compound	symmetry	system	theory	computed minimum vertical band gap [eV]	measured
HfSnSiGeO₇	P1	-	HSE03	3.923	-
wurtzite AlP	P63mc	at 1.5 GPa	HSE06	3.302	AlP (F-43m) at ambient pressure: smallest direct gap = 3.6 eV (298 K, at zone centre)
SnTiHfO₆	P312	at 4.5 GPa	HSE06	4.214	-
HfGaInZnN₄	Pm	-	r2SCAN	0.798	-